1. a-GaZnO (Ga:Zn = 1:1), O atom (bonded to 1 Ga and 2 Zn; to 2 Ga and 1 Zn without the defect; 1.66 Å from the defect) at an O vacancy (charge +2; the missing O was bonded to 1 Ga and 2 Zn; nearest metals Ga at 1.8 Å, Zn at 2.1 Å, Zn at 2.2 Å, Ga at 3.2 Å and Zn at 3.5 Å): LAK on r2SCAN geometries (remark: such values missed their lab check; a learned potential made the glass) C_Q (e²qQ/h) of ¹⁷O 4.80 MHz
2. zincite (ZnO), Ca_Zn, neutral charge state: DFT-PBEsol shortest Ca–O distance around Ca (×3) 2.17 Å, Ca–O bond-stretching force constant (3 nearest O neighbours) 7.0 eV/Å², interatomic distance r(Ca–O) to the 4th closest O atom 2.20 Å, bond-stretching force constant k between Ca and its 4th closest O atom 6.0 eV/Å²
3. rock-salt YS: TASK (remark: not checked against measurements) areal ballistic conductance for transport normal to the (001) plane 0.706 ×10¹⁵ S/m², areal ballistic conductance for transport normal to the (110) plane 0.758 ×10¹⁵ S/m², areal ballistic conductance for transport normal to the (111) plane 0.778 ×10¹⁵ S/m², ballistic conductance per area, mean over all planes 0.748 ×10¹⁵ S/m²
4. first transition state in the aqueous cleavage of the Si-O bond of Si(OH)3-OB(OH)2 (a cluster model of borosilicate glass) by acid hydrolysis with H3O⁺, 3 further explicit waters, etchant at 1 mol/L, associative path; at this point: Si-O forms and H transfer: ωB97M-V/SMD//B3LYP-D4 Si(central)–O(leaving) Wiberg index 0.46, IAO atomic charge at the Si centre 1.90 e, IAO charge q(O) of the leaving atom -0.76 e, Wiberg bond index (WBI) for the incipient Si–O bond 0.36
5. diamond cubic Si, Au_Si-H_i associate, charge -1, spin 1/2, about C1 symmetry, nucleus: Si with 4 Si at 2.36 to 2.37 Å, 5.95 Å from the atom with the most spin: DFT-HSE06 N↑ − N↓ in the atom's Voronoi cell 0.040 electrons, s-orbital spin population in the atom's PAW sphere 0.002 electrons, p-orbital spin population in the atom's PAW sphere 0.010 electrons, integrated d spin density inside the atomic PAW sphere 0.003 electrons
6. pristine W(110), reaction HfI4 → HfI3* + I* at a full inhibitor layer of bis(dimethylamino)dimethylsilane (bound by SiMe2(NMe2)2 → SiC4H12N* + C2H6N*; 1.3 per nm²), cell footprint 1.48 nm², gas pressure set to 10 Pa: transition-state theory on optB88-vdW//r2SCAN+rVV10 (remark: not checked against measurements; from a constrained structure, not a true saddle; the inhibitors move aside, over an unknown barrier; the rate leaves out the wait in a deeper state, so may be far too fast; the top may be a constrained point on the way into the layer; with estimated vibrations) log10(r_net / s⁻¹) per site at 150 °C, competing reactions neglected -11.8, log10(r_net / s⁻¹) per site at 250 °C, competing reactions neglected -9.7, log10(r_net / s⁻¹) per site at 350 °C, competing reactions neglected -9.3
7. e + Mo(O)H2 → H + Mo(O)H+ + 2e (dissociative ionization, gas phase): B2GP-PLYP-D3(BJ)//ωB97X-D3(BJ) (remark: not checked against measurements) thermochemical onset at 0 K 10.70 eV
8. NiAl [Pm-3m, #221], vacancy-mediated migration of Mg, substitutional on the Al site, paired with V_Al: RPBE on r2SCAN geometries (remark: the same calculation in r2SCAN missed its lab check; an upper bound) Q at fixed vacancy concentration 1.69 eV
9. gas-phase reaction GaH2(NEt2) → GaH + HNEt2: ωB97M-V//PBE0-D3(BJ) (remark: not checked against measurements) H_TS − H_reactants at 298 K, single step 247.8 kJ mol⁻¹, single-step Gibbs free energy barrier at 298 K and 1 bar 247 kJ mol⁻¹, single-step Gibbs free energy barrier at 500 K and 1 bar 246 kJ mol⁻¹, single-step Gibbs free energy barrier at 700 K and 1 bar 246 kJ mol⁻¹
10. gas-phase reaction CdBr2 → CdBr + Br: PBE0-D3(BJ) reactant Cd-Br distance to the leaving group 2.394 Å, sum of Wiberg-Mayer bond orders to the leaving ligand 0.54, relaxed stretching force constant of the bond being broken 199 N/m, Q_Bader(L), L = leaving ligand, reactant geometry -0.48 e, bond snapping energy (electronic, unrelaxed fragments) 350 kJ mol⁻¹
11. an O vacancy near the interface of amorphous HfO2 on amorphous InGaZnO4, 0.7 Å into the amorphous InGaZnO4 from interface 1, at a site bonded to 1 Hf + 1 In + 1 Zn: DFT-HSE06 (remark: one site in one model; a metastable level; the glass itself may hold the carrier; a nearby site is lower; a lower state of another sort isn't counted; this method missed its lab check) E_t − E_v (+1/0), a-InGaZnO4 2.15 eV, conduction band minimum of amorphous InGaZnO4 minus the (+1/0) charge transition level 0.47 eV, E_t − E_v (+1/0), a-HfO2 1.89 eV, conduction band minimum of amorphous HfO2 minus the (+1/0) charge transition level 3.66 eV
12. dried amorphous SiO2, with strained, exposed Si and 1.4 free OH per nm², C atom (in C7H6O; bonded to H and 2 C; one of 5 alike) of reacted benzaldehyde (inserted into a surface Si-O bond), coverage 0.69 per nm²: r2SCAN+rVV10 (remark: one small patch, and a learned potential made the glass; the surface is metastable, as it has a lower form; other products may be lower) interatomic distance between bonded C and H atoms 1.08 Å, bond length d(C-C) 1.39 Å, perpendicular height above the outermost heavy atom of the adsorbate-free substrate 0.9 Å
13. Ge [Fd-3m, #227], S substituting for Ge at the (111) coherent twin boundary, q = 0: HSE06 on r2SCAN geometries (VASP) (remark: not checked against measurements; a lower structure may be missing) E_seg at the site nearest the fault plane, negative for binding -0.176 eV
14. Si2N2O [Cmc21], vacancy of Si, charge +1, spin 1/2, about C1 symmetry, nucleus: Si with 1 O at 1.62 Å and 3 N at 1.72 to 1.73 Å, 4.3 Å from the atom with the most spin: PBEsol on HSE06 geometries (remark: the state is in doubt; the isotropic part lacks core polarization) A_iso(²⁹Si) 2.21 MHz, anisotropic ²⁹Si hyperfine constant b (A∥ = a + 2b) -0.14 MHz
15. hydroxylated anatase TiO2(001) surface (4.7 terminal OH/nm²), Si atom (bonded to N and 3 C) of intact adsorbed SiMe3(NMe2), surface coverage 0.78 nm⁻²: HSE06 ΔSCF on r2SCAN+rVV10 geometries (remark: not checked against measurements; the real surface's full reconstruction is left out; at best metastable, as a reacted form is lower) Si 2p3/2 XPS chemical shift vs. Si bonded to N and 3 C in gas-phase DMATMS 0.09 eV
16. bare amorphous HfO2, reaction Hf* + TiF4(g) → [1 Ti in Hf's place]* + HfF4(g) at a top Hf atom (originally bonded to 5 O), 1.19 nm² cell: RPBE//r2SCAN+rVV10 (remark: not checked against measurements; one patch of a glass that a learned potential made) conversion energy ΔE_conv 0.19 eV
17. CO/Ru(10-11) adsorption system: detailed balance with unit sticking on rev-vdW-DF2 (remark: this method missed its lab check on binding energies) log10 of the rate constant for desorption in s⁻¹ at 200 °C -6.9, log10 of the rate constant for desorption in s⁻¹ at 300 °C -2.9, log10 of the rate constant for desorption in s⁻¹ at 400 °C -0.2
18. deprotonation of [PtCl3(OH)(H2O)2] to [PtCl3(OH)2(H2O)]⁻ and H⁺ in aqueous solution: ωB97M-V/SMD//B3LYP-D4 with 12 explicit outer waters (remark: this method missed its lab check; the method's mean absolute error on like measurements is 1.6 log units; a species may have a lower form) acidity constant pK_a at 25 °C 2.9, standard reaction Gibbs energy at 25 °C 16.8 kJ mol⁻¹
19. hydroxylated α-Al2O3 (0001) facet with bridge-bonded OH at a surface concentration of 15.3/nm², C atom (in C2H6Si; bonded to 3 H and Si; one of 2 alike) of the adsorbed product of the step O-H* + O-SiMe2(NMe2)* → (O)2SiMe2* + HNMe2 (earlier: SiMe2(NMe2)2 binds at O-H and loses NMe2 as HNMe2), surface coverage 0.73 nm⁻²: HSE06 ΔSCF on r2SCAN+rVV10 geometries (remark: not checked against measurements; the product may have lower forms) C 1s XPS chemical shift vs. C bonded to 3 H and one Si in gas-phase BDMADMS -1.45 eV
20. amorphous InGaZnO4 quenched at 3 K/ps, Ga atom (bonded to 4 O; 3.55 Å from the defect) at an O vacancy holding one H (charge +1; as H on metal; the missing O was bonded to 3 In and 1 Zn; nearest metals Zn at 2.0 Å, In at 2.0 Å, In at 2.7 Å, In at 3.1 Å and Ga at 3.3 Å): DFT-r2SCAN (remark: such values missed their lab check; a learned potential made the glass) ⁷¹Ga C_Q -11.0 MHz, asymmetry parameter η of the electric field gradient tensor 0.80
21. bare Co(0001) versus methylated amorphous SiO2 (a model of SiOCH), with 2.8 Si-CH3 and 1.4 OH per nm², initial uptake of tricarbonyl(trimethylenemethane)ruthenium after the inhibitor bis(dimethylamino)dimethylsilane (100 Pa; a layer with a one-molecule gap in each cell wherever it stays, which leaves Co(0001) and SiOCH with none), gas-phase precursor at a pressure of 10 Pa: transition-state theory on optB88-vdW//r2SCAN+rVV10 (no better than guessing on published processes) (remark: r2SCAN+rVV10 missed its lab check on sticking probabilities; first steps on ideal surfaces, not a film's selectivity; one patch of a glass that a learned potential made; the slab may have a lower form; this approach missed its lab check on selectivity; uptake on Co(0001) may be too high; uptake on SiOCH may be too low) log10 of the relative uptake rate on Co(0001) versus SiOCH at 150 °C 8.2
22. gas-phase reaction WO(OtBu)4 → WO(OH)(OtBu)3 + Me2C=CH2: ωB97M-V//PBE0-D3(BJ) (remark: not checked against measurements) ΔH_rxn at 298 K 68.1 kJ mol⁻¹, free energy change ΔG for the reaction at 298 K, 1 bar 7 kJ mol⁻¹, free energy change ΔG for the reaction at 500 K, 1 bar -35 kJ mol⁻¹, free energy change ΔG for the reaction at 700 K, 1 bar -77 kJ mol⁻¹
23. reaction N2H4* → 2 NH2* on N-terminated ε-TaN(10-11): r2SCAN+rVV10//rev-vdW-DF2 (remark: the same calculation in rev-vdW-DF2 missed its lab check) activation energy from the adsorbed reactant 0.33 eV, apparent activation barrier, referenced to the gas-phase reactant -1.90 eV
24. isolated Mn atom on substrate-free 1H-WS2 single layer with a same-side S vacancy pair on nearest-neighbour sites of the upper face, adsorbed state for incidence from below: r2SCAN+rVV10 (remark: this method missed its lab check) z coordinate relative to the sheet's mid-plane -3.22 Å